DFT results

compound, symmetry, system, theory, remark, "theoretical E_g,surf [eV]"
Ca3InP3, Pnma, "(101) surface, ending in Ca over Ca, P and P", DFT-r2SCAN, -, 0.41
trigonal BaZn3(BO3)2F2(10-10) surface, #147, "outermost layer ZnF (out of ZnBF), subsurface O, B (out of ZnBF) and O", DFT-r2SCAN, -, 3.70
orthorhombic K2Te3(100) surface, #62, "outermost layer Te, subsurface K2Te", r2SCAN+rVV10, -, 0.62
orthorhombic Pd2Se3(010) surface, #63, "outermost layer 2 Se, subsurface Se", r2SCAN+rVV10, -, 0.31
NdCuW2O8, P-1, "(-111) surface, ending in O over O", DFT-r2SCAN, 4f levels left out, 1.45
hexagonal YAl3C3(10-11) surface, #194, "outermost layer a half layer of Y, subsurface AlC", DFT-r2SCAN, -, 0.00
rhombohedral CrMoF6(10-14) surface, #148, "outermost layer F, subsurface F and CrMoF2", r2SCAN+U, -, 1.00
SrAg2SnSe2S2, C2, "(20-1) surface, ending in half a plane of Sr over S", r2SCAN+rVV10, -, 0.33